First-principles data

LAK on r²SCAN geometries run on amorphous In-Ga-Zn oxide (In:Ga:Zn = 1:1:4), O atom (bonded to 1 Ga and 2 Zn; 2.86 Å from the defect) at an O vacancy holding two H (charge 0; as two H on metals; the missing O was bonded to 1 In, 1 Ga and 2 Zn; nearest metals Ga at 1.8 Å, Zn at 2.1 Å, In at 2.4 Å, Zn at 2.6 Å and Ga at 3.3 Å) (remark: such values missed their lab check; a learned potential made the glass) finished: ¹⁷O quadrupolar coupling constant C_Q = 5.32 MHz
HSE06 on r²SCAN geometries run on a-In–Ga–Zn–O with cation ratio In:Ga:Zn = 1:3:2, O atom (bonded to 2 Ga and 2 Zn at 1.92 to 2.14 Å), defect-free, quenched sample 8 (remark: such values missed their lab check; a learned potential made the glass) finished: ¹⁷O quadrupolar coupling constant C_Q = 2.55 MHz
r²SCAN run on amorphous In-Ga oxide (In:Ga = 1:5), O atom (bonded to 1 In and 2 Ga; 3.82 Å from the defect) at an O vacancy holding one H (charge +1; as H on metal; the missing O was bonded to 1 In and 2 Ga; nearest metals Ga at 1.6 Å, Ga at 2.0 Å, In at 2.5 Å, Ga at 3.3 Å and Ga at 3.6 Å) (remark: such values missed their lab check; a learned potential made the glass) finished: ¹⁷O quadrupolar coupling constant C_Q = 4.85 MHz, quadrupole asymmetry parameter η = 0.49
LAK on r²SCAN geometries run on amorphous gallium zinc oxide with an atomic Ga:Zn ratio of 5:1, O atom (bonded to 3 Ga; 3.20 Å from the defect) at an O vacancy holding one H (charge -1; as H on metal; the missing O was bonded to 2 Ga and 2 Zn; nearest metals Zn at 1.6 Å, Ga at 1.8 Å, Ga at 2.1 Å, Zn at 2.2 Å and Ga at 3.2 Å) (remark: such values missed their lab check; a learned potential made the glass; metals trap two of the electrons) finished: ¹⁷O quadrupolar coupling constant C_Q = 5.29 MHz
r²SCAN run on amorphous gallium zinc oxide with an atomic Ga:Zn ratio of 1:2, O atom (bonded to 1 Ga and 2 Zn at 1.82 to 1.96 Å), defect-free, quenched sample 4 (remark: such values missed their lab check; a learned potential made the glass) finished: ¹⁷O quadrupolar coupling constant C_Q = 4.85 MHz, quadrupole asymmetry parameter η = 0.72
r²SCAN run on amorphous gallium zinc oxide with an atomic Ga:Zn ratio of 1:1, O atom (bonded to 2 Ga and 1 Zn; to 3 Ga and 1 Zn without the defect; 3.91 Å from the defect) at interstitial H (charge -1; as a hydroxyl; nearest metals Ga at 2.4 Å, Ga at 2.6 Å, Zn at 2.7 Å, Ga at 2.8 Å and Ga at 2.8 Å) (remark: such values missed their lab check; a learned potential made the glass; metals trap two of the electrons) finished: ¹⁷O quadrupolar coupling constant C_Q = 5.35 MHz, quadrupole asymmetry parameter η = 0.20
HSE06 on r²SCAN geometries run on amorphous In-Ga-Zn oxide (In:Ga:Zn = 3:1:1), O atom (bonded to 3 In and 1 Zn; 3.12 Å from the defect) (the higher in coupling of 2 such) at an O vacancy holding one H (charge -1; as H on metal; the missing O was bonded to 2 In and 2 Zn; nearest metals Zn at 1.8 Å, Zn at 1.9 Å, In at 2.1 Å, In at 2.6 Å and Zn at 3.7 Å) (remark: such values missed their lab check; a learned potential made the glass; it may ionize in a larger cell; metals trap two of the electrons, and in HSE06 such forms are almost never as stable as charge +1) finished: ¹⁷O quadrupolar coupling constant C_Q = 1.72 MHz
HSE06 on r²SCAN geometries run on amorphous indium zinc oxide with an atomic In:Zn ratio of 5:1, O atom (bonded to 3 In at 2.03 to 2.08 Å), defect-free, quenched sample 3 (remark: such values missed their lab check; a learned potential made the glass) finished: ¹⁷O quadrupolar coupling constant C_Q = 5.75 MHz
LAK on r²SCAN geometries run on a-In–Ga–Zn–O with cation ratio In:Ga:Zn = 4:1:1, O atom (bonded to 4 In; 3.63 Å from the defect) at interstitial H (charge +1; as a hydroxyl; nearest metals In at 2.7 Å, Zn at 2.7 Å, Zn at 2.8 Å, In at 2.8 Å and In at 2.9 Å) (remark: such values missed their lab check; a learned potential made the glass) finished: ¹⁷O quadrupolar coupling constant C_Q = 1.46 MHz
HSE06 on r²SCAN geometries run on a-In–Ga–Zn–O with cation ratio In:Ga:Zn = 5:1:6, O atom (bonded to 2 In, 1 Ga and 1 Zn; 2.63 Å from the defect) at an O vacancy with one H 2.5 Å away (charge -1; as H on metal; the missing O was bonded to 3 In; the metals nearest to the vacant site are In at 1.9 Å, In at 2.2 Å, In at 2.4 Å, In at 2.5 Å and Ga at 3.6 Å) (remark: such values missed their lab check; a learned potential made the glass; it may ionize in a larger cell; metals trap two of the electrons, and in HSE06 such forms are almost never as stable as charge +1; includes a lasting rearrangement of the glass) finished: ¹⁷O quadrupolar coupling constant C_Q = 1.84 MHz
r²SCAN run on a-In–Ga–Zn–O with cation ratio In:Ga:Zn = 1:2:1, O atom (bonded to 1 In, 2 Ga and 1 Zn at 1.93 to 2.30 Å), defect-free, quenched sample 7 (remark: such values missed their lab check; a learned potential made the glass) finished: ¹⁷O quadrupolar coupling constant C_Q = 1.06 MHz, quadrupole asymmetry parameter η = 0.56
HSE06 on r²SCAN geometries run on a-In–Ga–Zn–O with cation ratio In:Ga:Zn = 3:2:1, O atom (bonded to 3 In and 1 Ga at 1.92 to 2.37 Å), defect-free, quenched sample 3 (remark: such values missed their lab check; a learned potential made the glass; the sign means little, as η is near 1) finished: ¹⁷O quadrupolar coupling constant C_Q = -2.03 MHz